Computed values

Crystal & Case & Functional & Remark & Wall-migration barrier for the entire wall advancing one step, each O staying in its own cation tetrahedron [mJ/m²] \\
\hline
180° domain wall on the (010) plane of Pca2_1 HfO$_{2}$ & under a biaxial strain of +1% in the two directions perpendicular to the polar axis, with the tetragonal pattern kept and the polar layers in register & LDA on r2SCAN+rVV10 geometries & not checked against measurements; may be far too low, as this method favours a form midway through the step & 79.8 \\